At the OFR2 level, rhombohedral Sr$_6$Ca$_2$N$_4$Se (R3m, no. 160) (remark: doubtful: it includes the strain energy of another functional's geometry) shows a formation energy of -0.89 eV per atom.